Relaxed structures from a DFT study of these cases:
- a 2-atom Mo cluster on bare monoclinic WO3(001)
- a single Mo adatom on bare monoclinic WO3(001)
- a 3-atom Mo cluster on bare monoclinic WO3(001)
- a 4-atom Mo cluster on bare monoclinic WO3(001)
- a 5-atom Mo cluster on bare monoclinic WO3(001)
- a 6-atom Mo cluster on bare monoclinic WO3(001)

They can include metastable forms and reference structures, such as a clean host or a free molecule. Learned potentials proposed many of the starting structures, and made any amorphous part.

A slab (MoO96W32, net moment 1 μB), relaxed in r2SCAN+rVV10 with the first 64 atoms held:
129
Lattice="10.4162 0 0 -0.0416 10.4161 0 0 0 34.3" pbc="T T F"
O 4.424 1.112 2
O 9.318 1.441 2.007
O 9.612 6.32 2
O 4.089 6.649 2.007
W 4.149 1.048 3.661
W 9.276 1.123 3.662
O 8.126 4.812 3.746
O 2.88 4.854 3.699
W 4.048 6.331 3.662
W 9.336 6.256 3.661
O 2.897 10.02 3.746
O 8.067 10.062 3.699
O 2.665 2.281 3.782
O 5.56 5.126 3.781
O 7.852 7.489 3.782
O 0.332 10.335 3.781
O 7.857 2.3 4.171
O 0.109 2.528 4.24
O 5.28 2.56 4.194
O 0.368 5.108 4.168
O 2.628 7.508 4.171
O 5.297 7.736 4.24
O 0.051 7.768 4.194
O 5.555 10.316 4.168
W 1.564 3.659 4.407
W 6.673 3.763 4.408
W 6.751 8.867 4.407
W 1.444 8.971 4.408
O 9.296 0.739 5.964
O 3.805 1.02 5.976
O 4.067 5.947 5.964
O 8.992 6.228 5.976
O 1.916 3.687 6.095
O 6.723 4.072 6.104
O 7.103 8.895 6.095
O 1.494 9.28 6.104
W 4.214 0.994 7.665
W 9.344 1.102 7.664
O 0.459 2.131 7.727
O 5.624 2.179 7.666
O 8.207 2.538 7.728
O 0.05 4.708 7.725
W 9.402 6.202 7.665
W 4.115 6.31 7.664
O 5.646 7.339 7.727
O 0.395 7.387 7.666
O 2.978 7.746 7.728
O 5.237 9.916 7.725
O 3.039 2.491 8.233
O 5.211 4.751 8.222
O 2.626 5.152 8.223
O 8.226 7.699 8.233
O -0.018 9.959 8.222
O 7.813 10.36 8.223
W 1.601 3.622 8.293
W 6.707 3.694 8.293
O 7.883 5.107 8.284
W 6.788 8.83 8.293
W 1.478 8.902 8.293
O 2.654 10.315 8.284
O 4.554 1.029 9.857
O 9.432 1.367 9.868
O 9.741 6.237 9.857
O 4.203 6.575 9.868
O 6.753 3.248 9.994
O 1.227 3.588 10.048
O 1.515 8.463 9.994
O 6.377 8.784 9.998
W 9.417 0.92 11.536
W 4.224 6.176 11.55
O 8.202 9.92 11.499
W 4.239 0.997 11.555
O 3.03 4.729 11.647
O 8.322 4.691 11.615
O 5.689 5.055 11.59
W 9.396 6.236 11.55
O 7.912 7.327 11.605
O 3.075 9.893 11.604
O 0.466 10.258 11.61
O 2.735 2.13 11.659
O 7.982 2.087 12.148
O 5.323 2.461 12.122
W 1.553 3.574 12.069
W 6.856 3.578 12.114
O 2.742 7.309 12.143
O 0.095 7.67 12.131
O 5.649 10.287 12.132
O 0.155 2.387 12.217
O 0.452 5.054 12.162
O 5.324 7.615 12.193
W 1.627 8.791 12.151
W 6.763 8.791 12.164
O 9.395 0.287 13.658
O 3.771 0.851 13.696
O 6.858 4.012 13.814
O 4.257 5.736 13.762
O 8.945 6.201 13.757
O 7.164 8.772 13.866
O 1.65 9.173 13.883
O 1.967 3.542 13.959
O 5.651 2.182 15.249
W 9.283 0.828 15.282
W 4.359 0.935 15.311
O 8.185 2.267 15.253
W 4.312 6.087 15.438
W 9.305 6.222 15.429
O 0.257 2.156 15.488
O 0.31 7.513 15.535
O 3.075 7.567 15.607
O 5.42 9.95 15.648
O 0.259 4.931 15.725
O 5.649 7.31 15.708
W 1.674 3.766 15.828
W 6.881 3.52 15.998
O 5.44 4.744 16.084
O 8.147 4.904 16.096
W 1.657 8.655 16.074
O 3.31 2.3 16.192
O 2.902 5.08 16.245
O 8.233 7.488 16.235
O 8.061 10.169 16.163
O 0.317 10.265 16.198
W 6.789 8.721 16.281
O 2.867 10.312 16.259
Mo 1.609 1.407 16.674
O 6.913 2.946 17.592
O 1.357 3.128 17.575
O 1.614 8.376 17.743
O 6.458 8.775 17.931

A slab (MoO96W32, net moment 1 μB), relaxed in r2SCAN+rVV10 with the first 64 atoms held:
129
Lattice="10.4162 0 0 -0.0416 10.4161 0 0 0 34.3" pbc="T T F"
O 4.424 1.112 2
O 9.318 1.441 2.007
O 9.612 6.32 2
O 4.089 6.649 2.007
W 4.149 1.048 3.661
W 9.276 1.123 3.662
O 8.126 4.812 3.746
O 2.88 4.854 3.699
W 4.048 6.331 3.662
W 9.336 6.256 3.661
O 2.897 10.02 3.746
O 8.067 10.062 3.699
O 2.665 2.281 3.782
O 5.56 5.126 3.781
O 7.852 7.489 3.782
O 0.332 10.335 3.781
O 7.857 2.3 4.171
O 0.109 2.528 4.24
O 5.28 2.56 4.194
O 0.368 5.108 4.168
O 2.628 7.508 4.171
O 5.297 7.736 4.24
O 0.051 7.768 4.194
O 5.555 10.316 4.168
W 1.564 3.659 4.407
W 6.673 3.763 4.408
W 6.751 8.867 4.407
W 1.444 8.971 4.408
O 9.296 0.739 5.964
O 3.805 1.02 5.976
O 4.067 5.947 5.964
O 8.992 6.228 5.976
O 1.916 3.687 6.095
O 6.723 4.072 6.104
O 7.103 8.895 6.095
O 1.494 9.28 6.104
W 4.214 0.994 7.665
W 9.344 1.102 7.664
O 0.459 2.131 7.727
O 5.624 2.179 7.666
O 8.207 2.538 7.728
O 0.05 4.708 7.725
W 9.402 6.202 7.665
W 4.115 6.31 7.664
O 5.646 7.339 7.727
O 0.395 7.387 7.666
O 2.978 7.746 7.728
O 5.237 9.916 7.725
O 3.039 2.491 8.233
O 5.211 4.751 8.222
O 2.626 5.152 8.223
O 8.226 7.699 8.233
O -0.018 9.959 8.222
O 7.813 10.36 8.223
W 1.601 3.622 8.293
W 6.707 3.694 8.293
O 7.883 5.107 8.284
W 6.788 8.83 8.293
W 1.478 8.902 8.293
O 2.654 10.315 8.284
O 4.554 1.029 9.857
O 9.432 1.367 9.868
O 9.741 6.237 9.857
O 4.203 6.575 9.868
O 6.744 3.274 9.999
O 1.201 3.582 10.005
O 1.522 8.473 9.997
O 6.36 8.798 10.046
O 3.033 4.72 11.535
W 4.194 6.152 11.545
W 4.209 1.032 11.555
W 9.459 0.993 11.557
O 2.72 2.119 11.621
O 8.308 4.686 11.641
O 5.701 5.071 11.649
W 9.421 6.209 11.555
O 7.91 7.33 11.624
O 8.22 9.931 11.63
O 0.456 10.276 11.618
O 3.085 9.909 11.652
W 6.728 8.8 11.944
O 7.961 2.099 12.139
O 5.314 2.483 12.132
O 0.464 5.086 12.14
O 2.741 7.3 12.146
O 0.081 7.679 12.113
W 1.615 8.791 12.143
O 5.644 10.29 12.143
O 0.132 2.418 12.205
W 1.585 3.598 12.163
W 6.848 3.589 12.18
O 5.32 7.628 12.204
O 4.201 5.615 13.706
O 8.962 6.127 13.712
O 9.43 0.498 13.773
O 3.831 0.966 13.784
O 1.998 3.576 13.862
O 6.89 3.94 13.919
O 7.125 8.729 13.902
O 1.597 9.175 13.853
W 9.511 6.133 15.342
W 9.52 0.874 15.445
W 4.064 6.074 15.351
O 0.365 7.398 15.445
O 2.956 7.508 15.375
W 4.142 1.002 15.468
O 0.2 4.724 15.547
O 0.478 2.083 15.578
O 5.567 2.265 15.61
O 8.313 2.33 15.715
O 5.481 7.42 15.712
W 6.857 8.933 15.665
O 5.443 10.077 15.866
O 2.868 4.956 16.13
O 8.294 7.527 16.125
W 1.635 8.755 16.105
O 2.902 10.131 16.138
O 3.054 2.29 16.233
W 6.882 3.44 16.153
W 1.592 3.497 16.2
O 0.188 9.983 16.17
O 8.053 10.208 16.217
O 5.557 5.064 16.253
O 8.108 5.134 16.358
Mo 6.77 6.548 16.945
O 1.695 8.241 17.715
O 6.829 3.19 17.822
O 1.191 3.561 17.836
O 6.57 6.82 18.572

A slab (MoO96W32, net moment 1.2 μB), relaxed in PBEsol with the first 64 atoms held:
129
Lattice="10.4162 0 0 -0.0416 10.4161 0 0 0 34.3" pbc="T T F"
O 4.424 1.112 2
O 9.318 1.441 2.007
O 9.612 6.32 2
O 4.089 6.649 2.007
W 4.149 1.048 3.661
W 9.276 1.123 3.662
O 8.126 4.812 3.746
O 2.88 4.854 3.699
W 4.048 6.331 3.662
W 9.336 6.256 3.661
O 2.897 10.02 3.746
O 8.067 10.062 3.699
O 2.665 2.281 3.782
O 5.56 5.126 3.781
O 7.852 7.489 3.782
O 0.332 10.335 3.781
O 7.857 2.3 4.171
O 0.109 2.528 4.24
O 5.28 2.56 4.194
O 0.368 5.108 4.168
O 2.628 7.508 4.171
O 5.297 7.736 4.24
O 0.051 7.768 4.194
O 5.555 10.316 4.168
W 1.564 3.659 4.407
W 6.673 3.763 4.408
W 6.751 8.867 4.407
W 1.444 8.971 4.408
O 9.296 0.739 5.964
O 3.805 1.02 5.976
O 4.067 5.947 5.964
O 8.992 6.228 5.976
O 1.916 3.687 6.095
O 6.723 4.072 6.104
O 7.103 8.895 6.095
O 1.494 9.28 6.104
W 4.214 0.994 7.665
W 9.344 1.102 7.664
O 0.459 2.131 7.727
O 5.624 2.179 7.666
O 8.207 2.538 7.728
O 0.05 4.708 7.725
W 9.402 6.202 7.665
W 4.115 6.31 7.664
O 5.646 7.339 7.727
O 0.395 7.387 7.666
O 2.978 7.746 7.728
O 5.237 9.916 7.725
O 3.039 2.491 8.233
O 5.211 4.751 8.222
O 2.626 5.152 8.223
O 8.226 7.699 8.233
O -0.018 9.959 8.222
O 7.813 10.36 8.223
W 1.601 3.622 8.293
W 6.707 3.694 8.293
O 7.883 5.107 8.284
W 6.788 8.83 8.293
W 1.478 8.902 8.293
O 2.654 10.315 8.284
O 4.554 1.029 9.857
O 9.432 1.367 9.868
O 9.741 6.237 9.857
O 4.203 6.575 9.868
O 6.744 3.284 10.009
O 1.509 8.502 10.009
O 6.412 8.779 10.011
O 1.26 3.58 10.064
O 8.214 9.933 11.539
W 4.279 0.973 11.569
W 9.394 0.97 11.556
O 8.306 4.716 11.65
W 4.201 6.231 11.569
W 9.432 6.217 11.565
O 3.064 9.919 11.641
O 2.758 2.139 11.73
O 3.034 4.749 11.688
O 5.671 5.074 11.655
O 7.938 7.332 11.664
O 0.454 10.278 11.674
O 7.978 2.116 12.123
O 5.329 2.461 12.128
W 1.586 3.566 12.052
W 6.824 3.619 12.133
O 0.457 5.058 12.139
O 2.742 7.343 12.122
O 0.105 7.674 12.132
O 5.669 10.287 12.102
O 0.159 2.402 12.214
O 5.332 7.636 12.176
W 1.595 8.833 12.178
W 6.805 8.778 12.177
O 9.359 0.362 13.688
O 3.852 0.821 13.729
O 4.233 5.843 13.8
O 9.028 6.198 13.794
O 6.86 3.974 13.857
O 7.127 8.783 13.9
O 1.639 9.151 13.929
O 1.936 3.596 13.984
W 9.28 0.849 15.335
O 5.656 2.186 15.35
W 4.362 0.938 15.372
O 8.183 2.283 15.387
O 0.275 2.168 15.494
W 4.281 6.123 15.495
W 9.324 6.225 15.484
O 0.305 7.525 15.651
O 3.048 7.585 15.715
W 1.676 3.758 15.838
O 0.259 4.935 15.828
O 5.614 7.339 15.835
O 5.425 9.968 15.772
W 6.863 3.551 16.068
O 5.43 4.772 16.089
O 8.138 4.923 16.127
O 3.29 2.33 16.19
W 1.64 8.692 16.166
O 8.071 10.156 16.194
O 2.899 5.077 16.282
O 8.217 7.486 16.256
O 0.308 10.287 16.252
O 2.868 10.336 16.329
W 6.793 8.727 16.365
Mo 1.605 1.424 16.697
O 1.361 3.09 17.624
O 6.872 3.042 17.691
O 1.601 8.443 17.846
O 6.527 8.783 18.033

A slab (MoO96W32, net moment 1.2 μB), relaxed in rev-vdW-DF2 with the first 64 atoms held:
129
Lattice="10.4162 0 0 -0.0416 10.4161 0 0 0 34.3" pbc="T T F"
O 4.424 1.112 2
O 9.318 1.441 2.007
O 9.612 6.32 2
O 4.089 6.649 2.007
W 4.149 1.048 3.661
W 9.276 1.123 3.662
O 8.126 4.812 3.746
O 2.88 4.854 3.699
W 4.048 6.331 3.662
W 9.336 6.256 3.661
O 2.897 10.02 3.746
O 8.067 10.062 3.699
O 2.665 2.281 3.782
O 5.56 5.126 3.781
O 7.852 7.489 3.782
O 0.332 10.335 3.781
O 7.857 2.3 4.171
O 0.109 2.528 4.24
O 5.28 2.56 4.194
O 0.368 5.108 4.168
O 2.628 7.508 4.171
O 5.297 7.736 4.24
O 0.051 7.768 4.194
O 5.555 10.316 4.168
W 1.564 3.659 4.407
W 6.673 3.763 4.408
W 6.751 8.867 4.407
W 1.444 8.971 4.408
O 9.296 0.739 5.964
O 3.805 1.02 5.976
O 4.067 5.947 5.964
O 8.992 6.228 5.976
O 1.916 3.687 6.095
O 6.723 4.072 6.104
O 7.103 8.895 6.095
O 1.494 9.28 6.104
W 4.214 0.994 7.665
W 9.344 1.102 7.664
O 0.459 2.131 7.727
O 5.624 2.179 7.666
O 8.207 2.538 7.728
O 0.05 4.708 7.725
W 9.402 6.202 7.665
W 4.115 6.31 7.664
O 5.646 7.339 7.727
O 0.395 7.387 7.666
O 2.978 7.746 7.728
O 5.237 9.916 7.725
O 3.039 2.491 8.233
O 5.211 4.751 8.222
O 2.626 5.152 8.223
O 8.226 7.699 8.233
O -0.018 9.959 8.222
O 7.813 10.36 8.223
W 1.601 3.622 8.293
W 6.707 3.694 8.293
O 7.883 5.107 8.284
W 6.788 8.83 8.293
W 1.478 8.902 8.293
O 2.654 10.315 8.284
O 4.554 1.029 9.857
O 9.432 1.367 9.868
O 9.741 6.237 9.857
O 4.203 6.575 9.868
O 6.747 3.252 10.008
O 1.508 8.469 10.009
O 6.377 8.786 10.01
O 1.227 3.585 10.062
O 8.241 9.888 11.514
W 9.416 0.938 11.555
W 4.248 0.971 11.57
O 8.348 4.659 11.649
O 5.718 5.086 11.63
W 4.222 6.199 11.569
W 9.401 6.214 11.566
O 7.886 7.288 11.629
O 3.107 9.856 11.637
O 2.712 2.089 11.693
O 3.068 4.699 11.656
O 0.497 10.288 11.653
W 1.574 3.571 12.076
O 7.953 2.055 12.162
O 5.29 2.482 12.151
W 6.835 3.579 12.153
O 0.483 5.081 12.179
O 2.711 7.277 12.163
O 0.062 7.693 12.16
O 5.295 7.651 12.21
W 1.607 8.792 12.195
W 6.787 8.785 12.188
O 5.689 10.317 12.152
O 0.13 2.412 12.251
O 9.376 0.268 13.7
O 3.786 0.825 13.751
O 4.271 5.755 13.813
O 8.943 6.197 13.812
O 6.865 3.983 13.871
O 7.171 8.751 13.9
O 1.651 9.159 13.939
O 2.003 3.577 13.976
W 9.304 0.805 15.337
O 5.689 2.127 15.339
W 4.359 0.903 15.383
O 0.354 2.091 15.429
O 8.243 2.283 15.361
W 4.311 6.07 15.508
W 9.311 6.207 15.495
O 0.335 7.481 15.613
O 3.098 7.572 15.686
O 5.41 9.896 15.721
W 1.683 3.724 15.848
O 0.239 4.873 15.754
O 5.674 7.267 15.839
W 6.887 3.496 16.098
O 5.418 4.691 16.148
O 3.314 2.306 16.248
O 8.126 4.912 16.189
W 1.665 8.64 16.187
O 8.046 10.167 16.222
O 2.881 5.073 16.301
O 8.261 7.492 16.332
O 0.307 10.236 16.31
W 6.796 8.706 16.401
O 2.883 10.296 16.391
Mo 1.61 1.393 16.753
O 1.311 3.093 17.641
O 6.914 2.934 17.71
O 1.623 8.318 17.86
O 6.475 8.784 18.067

A slab (Mo2O96W32, net moment 0.1 μB), relaxed in r2SCAN+rVV10 with the first 64 atoms held:
130
Lattice="10.4162 0 0 -0.0416 10.4161 0 0 0 34.3" pbc="T T F"
O 4.424 1.112 2
O 9.318 1.441 2.007
O 9.612 6.32 2
O 4.089 6.649 2.007
W 4.149 1.048 3.661
W 9.276 1.123 3.662
O 8.126 4.812 3.746
O 2.88 4.854 3.699
W 4.048 6.331 3.662
W 9.336 6.256 3.661
O 2.897 10.02 3.746
O 8.067 10.062 3.699
O 2.665 2.281 3.782
O 5.56 5.126 3.781
O 7.852 7.489 3.782
O 0.332 10.335 3.781
O 7.857 2.3 4.171
O 0.109 2.528 4.24
O 5.28 2.56 4.194
O 0.368 5.108 4.168
O 2.628 7.508 4.171
O 5.297 7.736 4.24
O 0.051 7.768 4.194
O 5.555 10.316 4.168
W 1.564 3.659 4.407
W 6.673 3.763 4.408
W 6.751 8.867 4.407
W 1.444 8.971 4.408
O 9.296 0.739 5.964
O 3.805 1.02 5.976
O 4.067 5.947 5.964
O 8.992 6.228 5.976
O 1.916 3.687 6.095
O 6.723 4.072 6.104
O 7.103 8.895 6.095
O 1.494 9.28 6.104
W 4.214 0.994 7.665
W 9.344 1.102 7.664
O 0.459 2.131 7.727
O 5.624 2.179 7.666
O 8.207 2.538 7.728
O 0.05 4.708 7.725
W 9.402 6.202 7.665
W 4.115 6.31 7.664
O 5.646 7.339 7.727
O 0.395 7.387 7.666
O 2.978 7.746 7.728
O 5.237 9.916 7.725
O 3.039 2.491 8.233
O 5.211 4.751 8.222
O 2.626 5.152 8.223
O 8.226 7.699 8.233
O -0.018 9.959 8.222
O 7.813 10.36 8.223
W 1.601 3.622 8.293
W 6.707 3.694 8.293
O 7.883 5.107 8.284
W 6.788 8.83 8.293
W 1.478 8.902 8.293
O 2.654 10.315 8.284
O 4.554 1.029 9.857
O 9.432 1.367 9.868
O 9.741 6.237 9.857
O 4.203 6.575 9.868
O 6.744 3.281 9.996
O 1.19 3.578 9.983
O 1.517 8.464 9.977
O 6.397 8.803 10.004
O 3.008 4.731 11.522
W 4.202 1.018 11.554
W 9.447 0.975 11.557
O 2.729 2.135 11.614
W 4.178 6.165 11.555
W 9.419 6.237 11.561
O 7.918 7.363 11.604
O 3.077 9.902 11.627
O 8.208 9.957 11.593
O 0.46 10.267 11.627
O 8.277 4.701 11.691
O 5.682 5.048 11.675
O 7.956 2.117 12.141
O 5.318 2.469 12.111
O 0.444 5.082 12.124
O 2.745 7.315 12.137
O 0.093 7.688 12.107
W 6.763 8.799 12.14
O 5.636 10.273 12.149
O 0.129 2.421 12.181
W 1.574 3.599 12.181
W 6.833 3.588 12.171
O 5.346 7.615 12.201
W 1.619 8.808 12.178
O 4.132 5.614 13.689
O 8.978 6.216 13.691
O 9.482 0.525 13.76
O 3.76 0.996 13.758
O 1.94 3.584 13.886
O 7.21 8.792 13.912
O 1.649 9.163 13.887
O 6.796 3.851 13.978
W 4.184 6.092 15.34
W 9.462 6.208 15.341
O 5.672 7.304 15.281
W 9.534 0.825 15.447
W 4.046 0.988 15.446
O 0.42 7.392 15.42
O 0.146 4.784 15.649
O 3.087 7.545 15.568
O 5.349 10.024 15.646
O 0.412 2.118 15.706
O 5.526 2.174 15.726
O 8.249 2.254 15.702
W 6.728 8.871 15.861
W 6.862 3.404 15.958
O 8.008 5.02 16.025
O 2.84 5.008 16.058
O 0.188 9.943 16.147
O 8.021 10.173 16.122
O 2.986 2.328 16.158
W 1.569 3.58 16.214
W 1.651 8.704 16.161
O 2.851 10.162 16.204
O 5.464 4.946 16.263
O 8.338 7.442 16.272
Mo 6.836 6.258 17.187
O 6.364 8.254 17.527
O 6.947 3.427 17.789
O 1.63 8.263 17.794
O 1.272 3.638 17.879
Mo 6.988 5.03 18.962

A slab (Mo2O96W32, net moment 0.1 μB), relaxed in r2SCAN+rVV10 with the first 64 atoms held:
130
Lattice="10.4162 0 0 -0.0416 10.4161 0 0 0 34.3" pbc="T T F"
O 4.424 1.112 2
O 9.318 1.441 2.007
O 9.612 6.32 2
O 4.089 6.649 2.007
W 4.149 1.048 3.661
W 9.276 1.123 3.662
O 8.126 4.812 3.746
O 2.88 4.854 3.699
W 4.048 6.331 3.662
W 9.336 6.256 3.661
O 2.897 10.02 3.746
O 8.067 10.062 3.699
O 2.665 2.281 3.782
O 5.56 5.126 3.781
O 7.852 7.489 3.782
O 0.332 10.335 3.781
O 7.857 2.3 4.171
O 0.109 2.528 4.24
O 5.28 2.56 4.194
O 0.368 5.108 4.168
O 2.628 7.508 4.171
O 5.297 7.736 4.24
O 0.051 7.768 4.194
O 5.555 10.316 4.168
W 1.564 3.659 4.407
W 6.673 3.763 4.408
W 6.751 8.867 4.407
W 1.444 8.971 4.408
O 9.296 0.739 5.964
O 3.805 1.02 5.976
O 4.067 5.947 5.964
O 8.992 6.228 5.976
O 1.916 3.687 6.095
O 6.723 4.072 6.104
O 7.103 8.895 6.095
O 1.494 9.28 6.104
W 4.214 0.994 7.665
W 9.344 1.102 7.664
O 0.459 2.131 7.727
O 5.624 2.179 7.666
O 8.207 2.538 7.728
O 0.05 4.708 7.725
W 9.402 6.202 7.665
W 4.115 6.31 7.664
O 5.646 7.339 7.727
O 0.395 7.387 7.666
O 2.978 7.746 7.728
O 5.237 9.916 7.725
O 3.039 2.491 8.233
O 5.211 4.751 8.222
O 2.626 5.152 8.223
O 8.226 7.699 8.233
O -0.018 9.959 8.222
O 7.813 10.36 8.223
W 1.601 3.622 8.293
W 6.707 3.694 8.293
O 7.883 5.107 8.284
W 6.788 8.83 8.293
W 1.478 8.902 8.293
O 2.654 10.315 8.284
O 4.554 1.029 9.857
O 9.432 1.367 9.868
O 9.741 6.237 9.857
O 4.203 6.575 9.868
O 6.744 3.277 9.998
O 1.184 3.581 9.983
O 1.515 8.46 9.976
O 6.392 8.797 10
O 3.013 4.734 11.522
W 4.188 1.011 11.554
W 9.457 0.965 11.556
O 2.722 2.132 11.596
W 4.187 6.169 11.554
W 9.407 6.235 11.558
O 7.915 7.35 11.607
O 3.075 9.894 11.62
O 8.209 9.946 11.566
O 0.47 10.264 11.617
O 8.283 4.693 11.671
O 5.684 5.057 11.674
O 7.955 2.108 12.147
O 5.318 2.475 12.117
W 6.833 3.572 12.144
O 0.439 5.081 12.134
O 2.741 7.31 12.133
O 0.086 7.684 12.121
W 6.762 8.813 12.14
O 5.638 10.281 12.148
O 0.135 2.408 12.196
W 1.575 3.605 12.171
O 5.343 7.621 12.208
W 1.615 8.794 12.185
O 9.46 0.425 13.729
O 3.753 0.986 13.728
O 4.108 5.648 13.722
O 8.961 6.198 13.729
O 1.981 3.59 13.866
O 6.815 3.908 13.947
O 7.212 8.795 13.899
O 1.654 9.14 13.895
W 9.471 0.899 15.382
W 4.026 1.006 15.429
O 8.083 2.213 15.428
W 4.117 6.045 15.389
W 9.417 6.253 15.381
O 5.419 7.479 15.369
O 5.631 10.234 15.422
O 0.207 2.318 15.512
O 0.357 5.009 15.558
O 0.199 7.617 15.576
O 5.346 2.357 15.749
O 2.838 7.355 15.672
W 6.927 3.764 15.933
W 6.72 8.648 15.866
O 2.745 2.126 16.082
O 5.589 5.041 16.119
O 8.064 7.414 16.133
O 0.314 10.193 16.119
W 1.498 3.599 16.152
O 2.98 4.8 16.159
O 8.321 4.896 16.206
W 1.611 8.752 16.194
O 3.082 9.984 16.156
O 8.052 10.211 16.311
Mo 6.534 1.074 16.868
O 6.956 2.983 17.562
O 6.144 8.756 17.608
O 1.137 3.596 17.805
O 1.58 8.444 17.858
Mo 5.646 0.006 18.531

A slab (Mo2O96W32, net moment 1.9 μB), relaxed in r2SCAN+rVV10 with the first 64 atoms held:
130
Lattice="10.4162 0 0 -0.0416 10.4161 0 0 0 34.3" pbc="T T F"
O 4.424 1.112 2
O 9.318 1.441 2.007
O 9.612 6.32 2
O 4.089 6.649 2.007
W 4.149 1.048 3.661
W 9.276 1.123 3.662
O 8.126 4.812 3.746
O 2.88 4.854 3.699
W 4.048 6.331 3.662
W 9.336 6.256 3.661
O 2.897 10.02 3.746
O 8.067 10.062 3.699
O 2.665 2.281 3.782
O 5.56 5.126 3.781
O 7.852 7.489 3.782
O 0.332 10.335 3.781
O 7.857 2.3 4.171
O 0.109 2.528 4.24
O 5.28 2.56 4.194
O 0.368 5.108 4.168
O 2.628 7.508 4.171
O 5.297 7.736 4.24
O 0.051 7.768 4.194
O 5.555 10.316 4.168
W 1.564 3.659 4.407
W 6.673 3.763 4.408
W 6.751 8.867 4.407
W 1.444 8.971 4.408
O 9.296 0.739 5.964
O 3.805 1.02 5.976
O 4.067 5.947 5.964
O 8.992 6.228 5.976
O 1.916 3.687 6.095
O 6.723 4.072 6.104
O 7.103 8.895 6.095
O 1.494 9.28 6.104
W 4.214 0.994 7.665
W 9.344 1.102 7.664
O 0.459 2.131 7.727
O 5.624 2.179 7.666
O 8.207 2.538 7.728
O 0.05 4.708 7.725
W 9.402 6.202 7.665
W 4.115 6.31 7.664
O 5.646 7.339 7.727
O 0.395 7.387 7.666
O 2.978 7.746 7.728
O 5.237 9.916 7.725
O 3.039 2.491 8.233
O 5.211 4.751 8.222
O 2.626 5.152 8.223
O 8.226 7.699 8.233
O -0.018 9.959 8.222
O 7.813 10.36 8.223
W 1.601 3.622 8.293
W 6.707 3.694 8.293
O 7.883 5.107 8.284
W 6.788 8.83 8.293
W 1.478 8.902 8.293
O 2.654 10.315 8.284
O 4.554 1.029 9.857
O 9.432 1.367 9.868
O 9.741 6.237 9.857
O 4.203 6.575 9.868
O 6.744 3.269 9.98
O 1.209 3.583 10.007
O 1.501 8.493 9.987
O 6.36 8.784 9.981
O 8.169 9.955 11.487
W 4.235 1.011 11.56
W 9.381 0.961 11.551
O 2.734 2.151 11.639
O 2.995 4.744 11.584
O 5.666 5.048 11.642
W 4.185 6.189 11.559
W 9.403 6.24 11.557
O 7.923 7.356 11.566
O 8.283 4.719 11.666
O 3.034 9.924 11.661
O 0.416 10.255 11.738
O 7.967 2.128 12.126
O 5.324 2.459 12.114
W 1.561 3.576 12.131
O 2.741 7.334 12.136
O 5.617 10.265 12.14
O 0.146 2.402 12.2
W 6.823 3.618 12.193
O 0.437 5.054 12.152
O 5.34 7.597 12.216
O 0.101 7.664 12.156
W 1.609 8.82 12.234
W 6.77 8.788 12.157
O 9.246 0.465 13.72
O 3.789 0.976 13.734
O 4.181 5.659 13.733
O 8.889 6.233 13.74
O 7.254 8.787 13.839
O 1.944 3.547 13.934
O 6.805 3.928 13.92
O 1.693 9.115 13.977
O 5.448 9.942 15.342
W 4.3 0.904 15.372
W 9.269 0.851 15.387
W 4.324 6.091 15.389
W 9.287 6.231 15.405
O 5.745 7.254 15.382
O 0.409 2.016 15.532
O 0.134 4.754 15.54
O 5.567 2.173 15.647
O 8.244 2.357 15.572
O 0.376 7.291 15.567
O 3.138 7.455 15.742
W 1.58 3.717 15.871
O 2.943 2.174 16.086
O 2.833 4.977 16.099
W 6.757 8.726 16.082
O 0.052 9.889 16.078
W 6.848 3.567 16.193
O 5.379 4.803 16.232
O 8.08 5.008 16.169
O 8.274 7.59 16.175
W 1.645 8.591 16.205
O 7.909 10.256 16.181
O 3.144 10.055 16.398
Mo 1.545 0.781 16.673
O 1.222 3.385 17.648
O 6.208 8.698 17.685
O 6.924 3.164 17.834
O 1.539 8.246 17.86
Mo 1.158 1.667 18.625
